Simulation summary

compound & symmetry & functional & calculated band-gap energy [eV] \\
\hline
Li2HfSe3 & C2/m & G0W0 with spin-orbit coupling & 2.29 \\